First-principles data

We ran r²SCAN+rVV10 on HfTaNi6 in P-6m2 and found that its density of states within about 0.2 eV of the Fermi level is 0.424 states/eV per atom.
We ran TPSS on Ni₃Sn₄ in C2/m (under 15 GPa pressure) and found that its density of states within about 0.2 eV of the Fermi level is 0.349 states/eV per atom.